Formula; System; Method; Remark; Result
γ-InSe (R3m) with Br on 6.25% of the Se sites (1.1×10²¹ cm⁻³); bulk layered crystal, periodic array of neutral dopants, site beside 3 In (in its layer's upper half, along z), at the undoped r2SCAN+rVV10 lattice, site symmetry 3m, no spin-orbit coupling; LAK on r2SCAN+rVV10 geometries; "not checked against measurements; another form is close in energy, and other methods may prefer it; its carriers are neither clearly free nor bound"; theoretical E_LUMO − E_HOMO of the doped cell over the sampled k-points 0.022 eV
atomic O adsorbed on Rh(211) precovered with 1.7 (EtCp) per nm²; 1.78 nm² cell; rev-vdW-DF2; -; shortest interfacial O–Rh bond, adsorbate O to surface Rh 1.89 angstrom
H2S/zb-ZnS(110) (one molecule per top-layer Zn, 1/3 dissociated into SH and H); "band of the bend of SH bonded to Si and Zn (the lower in wavenumber of 2 such; one mode per cell) at the reacting site after the step S-H* + SiMe3(NMe2) → S-SiMe3* + HNMe2, 1.2 nm² cell"; rev-vdW-DF2; the product may have lower forms; harmonic normal-mode frequency 456 cm⁻¹
P42/nmc tetragonal Hf0.25Zr0.75O2, Ba on 6.25% of cation sites, compensating O vacancies on 3.12% of O sites; stress-free, one quasi-random Zr23Hf7Ba2O62 cell; HSE06 on r2SCAN+rVV10 geometries; "the same calculation in r2SCAN+rVV10 missed its lab check; the tetragonal cell is distorted, and is tetragonal only on average"; energy referenced to the polar Pca21 structure -1.3 meV per formula unit
Mo(211) slab, initially bare, with Br surface coverage of 4.1 atoms per square nanometre; reaction 1/2 Br2(g) → Br(surface), 0.97 nm² cell; RPBE//r2SCAN+rVV10; "r2SCAN+rVV10 missed its lab check; r2SCAN+rVV10's magnetism here may be an artefact"; "integral reaction energy at this coverage, averaged from zero coverage -2.69 eV; average reaction energy from 2.1 per nm² to this coverage -2.68 eV"
shorted thin-film capacitor of wurtzite-structured Al0.67Sc0.33N(0001) with Ti-terminated TiN(111) as top and bottom electrodes; 8 cation planes thick, ordered alloy with zigzag chains of the rarer cation, rock-salt TiN strained to fit the film, abrupt single-domain model, with Hf in place of all the outermost cations at its top interface, polarized away from the top interface; r2SCAN+rVV10; "not checked against measurements; the electrode is strained by up to 5.6%"; E_⊥ in the film (normal to the film plane, negative if opposing P) 5.9 MV/cm
amorphous InGaZnO_x (In/Ga/Zn molar ratio 2/3/1); O atom (bonded to 3 Ga at 1.85 to 1.96 Å), defect-free, quenched sample 3; r2SCAN with semicore states; "such values missed their lab check; a learned potential made the glass"; ¹⁷O QCC (C_Q) 6.51 MHz
gas-phase abstraction Rh(EtCp)(chd) + H → Rh(cyclo[CH2CHCHCHCHCH])(EtCp) + H2; chd: 1,3-cyclohexadiene; transition-state theory with Eckart tunneling on PBE0-D3(BJ)//ωB97X-D3(BJ); not checked against measurements; "base-10 logarithm of the limiting high-pressure rate constant k_∞ in cm³ molecule⁻¹ s⁻¹ at 100 °C -10.9; base-10 logarithm of the limiting high-pressure rate constant k_∞ in cm³ molecule⁻¹ s⁻¹ at 200 °C -10.8; base-10 logarithm of the limiting high-pressure rate constant k_∞ in cm³ molecule⁻¹ s⁻¹ at 300 °C -10.8; base-10 logarithm of the limiting high-pressure rate constant k_∞ in cm³ molecule⁻¹ s⁻¹ at 400 °C -10.7"